Computed values

| crystal | symmetry | case | theory | remark | result |
|---|---|---|---|---|---|
| Br_Si defect 3.4 Å beneath the Si/Ti-terminated (210) surface of TiSi | - | axes b < c < a | RPBE on rescaled rev-vdW-DF2 geometries | the same calculation in rev-vdW-DF2 missed its lab check on pure metals | substitution energy (Br taken from gaseous HBr minus ½ H2, Si returned to solid Si) 3.48 eV; segregation energy (from the like site 5.0 Å deep, negative if this site is favored) -0.14 eV |
| 4H-SiC | P63mc | B on Si's site next to Mg on Si's site, 4H polytype, charge -2, C1 symmetry, local vibrational mode: the 2nd highest of 3, in a phonon gap | PBEsol at r2SCAN's lattice | its lab check passed, but had no case like this | harmonic wavenumber 687 cm-1 |
| HfO2 on Si(001) | - | O atom (bonded to 2 Si at 1.66 to 1.67 Å with an angle of 142°; 1.7 Å from the defect's centre; 0.1 Å into the amorphous HfO2 from the interface) at a Si dangling bond (backed by two Si and one O) (charge 0; spin moment 1 μB; 0.5 Å into the Si from the interface) in a stack | r2SCAN ΔSCF on HSE06 geometries | atoms' shifts narrowly missed their lab check; one small model of the interface; the mean of any spin-split line | core-level O 1s binding-energy shift (relative to the same atom without the defect) -0.08 eV |
| otherwise clean Si(001)-2×1, with its top layer of Ge | - | reaction PHC(CH3)3* → PH* + H* + CH2C(CH3)2(g) (β-hydride elimination; the group's β H atom goes to a surface Ge atom that is two bonds from its site) at the two atoms of one dimer (Ge-PHC(CH3)3 and Ge-H), 2.36 nm² cell | transition-state theory on HSE06-D3(BJ)//r2SCAN+rVV10 | not checked against measurements | log10 of the rate constant of crossing the barrier in s⁻¹ (400 °C) -4.6; log10 of the rate constant of crossing the barrier in s⁻¹ (600 °C) -0.5; log10 of the rate constant of crossing the barrier in s⁻¹ (800 °C) 2.1; log10 of the rate constant of crossing the barrier in s⁻¹ (1000 °C) 3.9 |
| Zn at the Mo(110)/α-quartz SiO2(0001) coincidence interface with O-terminated SiO2 | - | one solute atom per 1.19 nm², matched at 17:6 surface cells, rotated by 4.7°, SiO2 strained by -0.9% and -4.3% | r2SCAN | not checked against measurements; an idealized interface, with no sites tried inside the SiO2; the partner has distorted; the conductor would break within itself first; the fracture surfaces are metastable; the bare oxygen-rich face may have a lower form | free-surface segregation energy from a substitutional site in bulk Mo (negative if bound) (solute on the Mo fracture surface) -2.59 eV |
| Ni(PF3)3* dissociation to Ni(PF3)2* + PF3* on NiAl(100)-Al | - | - | optB88-vdW//rev-vdW-DF2 | this method puts whole depositions too far uphill | reaction energy (each species adsorbed separately) -2.33 eV |
| low-cristobalite SiO2(101) (single-silanol coverage: 4.9 nm⁻²) | - | band of the skeletal bend at W bonded to five F and O (mixed with the torsion of OH bonded to Si; one mode per cell) at the reacting site after the step O-SiMe3* + WF6 → O-WF5* + SiMe3F (earlier: SiMe3(NMe2) binds at O-H and loses NMe2 as HNMe2), 1.6 nm² cell | rev-vdW-DF2 | not checked against measurements; the product may have lower forms; less sure, as it couples to atoms that were held | infrared intensity (per cell, field normal to the surface) 0.3 km/mol |
| the reaction Si2Cl6* → SiCl2SiCl3* + Cl* on Si-terminated PtSi(011) (axes b < a < c) precovered with 3.8 CH2CHCH2 per nm² | - | 1.58 nm² cell | harmonic transition-state theory on r2SCAN+rVV10//rev-vdW-DF2 | the same calculation in rev-vdW-DF2 missed its lab check on clean surfaces' barriers; the barrier may be too high, as the path starts above the reactants' lowest state; the barrier may be too low, as DFT didn't follow the whole path; may be too fast, as any rise to the separated fragments isn't counted | log10 of the forward rate constant in s⁻¹ (200 °C) -2.4; log10 of the forward rate constant in s⁻¹ (300 °C) 0.3; log10 of the forward rate constant in s⁻¹ (400 °C) 2.3; log10 of the reaction probability per collision from the gas (300 °C, if the layer doesn't block it) -11.3 |
| alpha-Al2O3 | - | Fe interstitial (Fe_i), net spin 0 μB at charge +2 and 1 μB at charge +1, in a metastable form at charge +1 | r2SCAN | the spin is unsure; a lower electronic state was found | mass-weighted displacement ΔQ between the charge states (+2/+1) 1.34 amu^½ Å; largest displacement of an atom between the charge states (+2/+1) 0.16 Å |
| •Ge≡Ge3 defect near the GeO2/Ge(001) interface | - | 0.9 Å into the Ge from interface 1, total charge 0, reaction: Ge• + HCl → Ge-Cl + H | r2SCAN | one path at one site in one model; an end point may not be fully relaxed; may include a change elsewhere in the stack; not checked against measurements | forward barrier 1.48 eV; reverse barrier 0.25 eV; reaction energy (final less initial state) 1.23 eV |
| zinc diffusion along the Σ11 (113)[1-10] symmetric tilt grain boundary in face-centered cubic copper | - | - | RPBE | the same calculation in r2SCAN missed its lab check | activation energy including any defect formation (along [1-10]) 1.09 eV; activation energy including any defect formation (along [33-2]) 1.52 eV; activation energy in the easiest direction minus the bulk's -0.55 eV; activation energy in the easiest direction minus the bulk's, plus the segregation energy -0.62 eV |
| SiMe3Cl adsorbed on InP(100)-(2×2), ending in P dimers with one H each | - | coverage 0.72 per nm², intact | RPBE-D3//r2SCAN+rVV10 | not checked against measurements | adsorption energy (negative if bound) -0.52 eV |